(cyclopentadienyl)tris(dimethylamido)zirconium adsorbed on a full inhibitor layer of (dimethylamino)trimethylsilane (bound by SiMe3(NMe2) + H* → SiC3H9* + C2H7N; 2.8 per nm²), less one molecule per cell, on amorphous SiO2 with 4.1 OH per nm² (1.45 nm² cell) was studied in r²SCAN+rVV10 (remark: one patch of a glass that a learned potential made; the slab has a lower form), where its nearest-neighbour distance from the molecule's H to surface O equals 2.23 Å, its vertical position of the precursor's Zr atom relative to the topmost non-hydrogen atom of the unperturbed layer, positive above equals 2.0 Å and its net charge of the adsorbed molecule by Bader charge analysis equals 0.01 e.